crystal & symmetry & case & theory & remark & result \\
\hline
Al2O3 on SiO2 (both amorphous) & - & O atom (bonded to 1 Si at 1.65 Å and 2 Al at 1.79 to 1.80 Å; 1.6 Å into the amorphous Al2O3 from the interface) in a stack & PBEsol ΔSCF on HSE06 geometries & atoms' shifts narrowly missed their lab check; one small model of the interface & core-level shift (CLS) of O 1s from its mean binding energy at interior sites of the amorphous Al2O3 1.25 eV; initial-state O 1s CLS (vs. a-Al2O3 interior average) 0.90 eV; final-state contribution to the O 1s core-level shift relative to the mean line inside the amorphous Al2O3 0.35 eV \\
β-Ga2O3 & C2/m & Ca atom occupying a Ga lattice site, charge -1, on the Ga site with 6 O at 1.94 to 2.07 Å, atom: O with 2 Ga at 1.79 Å and 1 Ca at 2.16 Å, 2.2 Å from the defect & HSE06 ΔSCF on r²SCAN geometries & such values missed their lab check & O 1s binding energy shift with respect to the corresponding site in the pristine bulk -1.08 eV; O 1s binding energy minus its site-averaged value in the defect-free lattice -0.95 eV \\
(2×1)-reconstructed Si(100) surface with one Si–OH and one Si–H per dimer, all Si–OH on the same side of the row & - & O atom (in a molecule with no bond to the surface; bonded to H and C; accepting an H bond from O, donating an H bond to O) of intact adsorbed MeOH, surface concentration Γ = 0.85 nm⁻² & HSE06 ΔSCF on r²SCAN+rVV10 geometries & not checked against measurements & O 1s core-level shift relative to O bonded to H and C in gas-phase methanol -1.75 eV \\
HfO2 (monoclinic, (001) orientation) on SiO2 (amorphous) & - & O atom (bonded to 1 Si at 1.71 Å and 2 Hf at 2.08 to 2.12 Å; 2.0 Å from the defect's centre; 0.1 Å into the monoclinic HfO2 from the interface) at an O vacancy (charge -1; spin moment 1 μB; 0.2 Å into the monoclinic HfO2 from the interface) in a stack & PBEsol ΔSCF on HSE06 geometries & atoms' shifts narrowly missed their lab check; one small model of the interface; the mean of any spin-split line & O 1s binding energy shift with respect to the same atom without the defect -0.71 eV \\
amorphous Ga-Zn mixed oxide with a molar Ga-to-Zn ratio of 1:5 & - & O atom (neighbours Ga at 1.89 Å (which has 4 O), Zn at 1.89 Å (3 O), Zn at 2.01 Å (4 O), Zn at 2.06 Å (4 O)), sample 2, generated by quenching, no defect introduced & r²SCAN ΔSCF & not checked against measurements; a learned potential made the glass & O 1s chemical shift in binding energy, referenced to the average of all O sites in the defect-free film 0.69 eV \\
amorphous InGaZnO4 (cooled at 270 K/ps) & - & O atom (of a hydroxyl; neighbours In at 2.31 Å (which has 4 O), In at 2.40 Å (6 O), In at 2.46 Å (7 O), In at 2.57 Å (6 O); H at 0.976 Å; 0.98 Å from the defect) at interstitial H (charge -1; as a hydroxyl; nearest metals Zn at 2.3 Å, In at 2.5 Å, In at 2.6 Å, In at 2.7 Å and In at 2.9 Å) & HSE06 ΔSCF on r²SCAN geometries & a learned potential made the glass; metals trap two of the electrons, and in HSE06 such forms are almost never as stable as charge +1; without the cell's charged background, about 0.2 eV higher per unit of positive charge & O 1s chemical shift in binding energy, referenced to the average of all O sites in the defect-free film 0.96 eV \\
monoclinic HfO2(010) between TiN(001) electrodes with 3.7 more O per nm² & - & O atom (bonded to 1 Nb at 1.80 Å and 1 Ti at 1.97 Å with an angle of 122°; bonded to the added Nb; 1.9 Å into the monoclinic HfO2(010) from the electrode's outer plane) at Nb on Hf's site (2.9 Å into the monoclinic HfO2(010) from the electrode's outer plane) in a stack & r²SCAN ΔSCF & atoms' shifts narrowly missed their lab check; one small model of the interface; the shift's zero is unsure by a few tenths of an eV & O 1s CLS vs. the average BE 3–5.5 Å from the metal in defect-free m-HfO2(010) -0.43 eV \\
Al2O3/In0.5Ga0.5As(001) stack (cation-terminated substrate) & - & O atom (bonded to 3 Al at 1.83 to 1.90 Å; 2.6 Å from the defect's centre; 4.1 Å into the amorphous Al2O3 from the interface) at an O vacancy (charge 0; 5.8 Å into the amorphous Al2O3 from the interface) in a stack & HSE06 ΔSCF & atoms' shifts narrowly missed their lab check; one small model of the interface; the alloy is an ordered stand-in & O 1s core-electron binding energy shift (ΔCEBE), zeroed at the interior average of the amorphous Al2O3 film without the defect -0.30 eV \\
amorphous indium gallium zinc oxide with an atomic ratio of In:Ga:Zn = 4:1:1 & - & O atom (neighbours Ga at 1.82 Å (which has 4 O), Zn at 1.85 Å (4 O), In at 2.22 Å (4 O); 3.37 Å from the defect) at an O vacancy (charge 0; the missing O was bonded to 3 In and 1 Ga; nearest metals Ga at 1.5 Å, In at 1.8 Å, In at 2.3 Å, In at 2.8 Å and In at 3.8 Å) & HSE06 ΔSCF on r²SCAN geometries & not checked against measurements; a learned potential made the glass & O 1s chemical shift in binding energy, referenced to the average of all O sites in the defect-free film 0.12 eV \\
SiO2 on Si0.75Ge0.25(001) strained to Si & - & O atom (bonded to 2 Si at 1.61 Å with an angle of 158°; 3.4 Å from the defect's centre; 2.2 Å into the amorphous SiO2 from the interface) at interstitial H (charge +1; 4.5 Å into the amorphous SiO2 from the interface) in a stack & HSE06 ΔSCF & atoms' shifts narrowly missed their lab check; one small model of the interface; the alloy is an ordered stand-in & O 1s core-electron binding energy shift (ΔCEBE), zeroed at the interior average of the amorphous SiO2 film without the defect 0.52 eV \\
Mo(110)–amorphous Al2O3–Mo(110) junction with O added at an areal density of 6.2 nm⁻² & - & O atom (bonded to 1 Si at 1.64 Å and 2 Al at 1.82 to 1.95 Å; bonded to the added Si; 3.9 Å into the amorphous Al2O3 from the electrode's outer plane) at Si on Al's site (2.9 Å into the amorphous Al2O3 from the electrode's outer plane) in a stack & r²SCAN ΔSCF & atoms' shifts narrowly missed their lab check; one small model of the interface; the stack has a lower, rebuilt form; includes a wider rearrangement of the stack; the shift's zero is unsure by a few tenths of an eV & O 1s CLS vs. the mean BE 3–5.5 Å from the metal in defect-free a-Al2O3 1.69 eV \\
β-Si3N4(0001) slab terminated by 6.0 NH2 and 6.0 NH per square nanometer of surface & - & O atom (in C9H21O3Ti; bonded to C and Ti; one of 3 alike) of the adsorbed product of the step N-H* + Ti(OiPr)4 → N-Ti(OiPr)3* + iPrOH, surface concentration Γ = 0.67 nm⁻² & r²SCAN ΔSCF on r²SCAN+rVV10 geometries & not checked against measurements; the product may have lower forms & core-level O 1s binding-energy shift (relative to O bonded to C and Ti in gaseous Ti(OiPr)4) -1.11 eV; initial-state part of the O 1s shift (relative to O bonded to C and Ti in gaseous Ti(OiPr)4) -0.30 eV; final-state (screening) part of the O 1s shift (relative to O bonded to C and Ti in gaseous Ti(OiPr)4) -0.81 eV \\
hydroxylated m-HfO2(-111) slab with 2.3 singly coordinated and 2.3 bridge-bonded OH groups per nm² of surface & - & O atom (in C6H18HfN3O3; bonded to 2 O) of the adsorbed product of the step O-Hf(NMe2)3* + O3 → O-Hf(NMe2)2(NMeCH2-OOOH)* (earlier: Hf(NMe2)4 binds at O-H and loses NMe2 as HNMe2), surface concentration Γ = 0.76 nm⁻² & HSE06 ΔSCF on r²SCAN+rVV10 geometries & not checked against measurements; the product may have lower forms; less sure, as electrons probably drifted into a level that the hole pulls down & core-level O 1s binding-energy shift (relative to O bonded to 2 O in gaseous O3) -7.82 eV \\
rhombohedral perovskite LaAlO3 & - & vacancy-H pair (Vac(La)–H(i)), charge -2, atom: O with 2 Al at 1.87 Å and 3 La at 2.54 to 2.66 Å, 2.7 Å from the defect & HSE06 ΔSCF on r²SCAN geometries & such values missed their lab check & O 1s core-level shift (CLS) referenced to the ideal bulk crystal -0.48 eV \\
hydroxylated m-ZrO2(001) slab with 7.5 bridge-bonded OH per nm² of surface & - & O atom (in ClMoO2; bonded to Mo) of the adsorbed product of the step O-H* + MoO2Cl2 → O-MoO2Cl* + HCl, surface concentration Γ = 0.93 nm⁻² & HSE06 ΔSCF on r²SCAN+rVV10 geometries & not checked against measurements; the product may have lower forms & O 1s BE shift (reference: O attached to Mo in MoO2Cl2 vapor) -2.72 eV \\
amorphous indium gallium zinc oxide with an atomic ratio of In:Ga:Zn = 1:2:1 & - & O atom (neighbours Ga at 1.88 Å (which has 4 O), Ga at 1.93 Å (4 O), In at 2.11 Å (6 O), In at 2.51 Å (6 O); 2.37 Å from the defect) at an O vacancy holding one H (charge -1; as H on metal; the missing O was bonded to 1 In and 2 Ga; nearest metals In at 1.6 Å, Ga at 1.7 Å, Ga at 2.0 Å, Zn at 3.4 Å and In at 3.8 Å) & r²SCAN ΔSCF & not checked against measurements; a learned potential made the glass; metals trap two of the electrons, and in HSE06 such forms are almost never as stable as charge +1; without the cell's charged background, about 0.2 eV higher per unit of positive charge & O 1s chemical shift in binding energy, referenced to the average of all O sites in the defect-free film -0.47 eV \\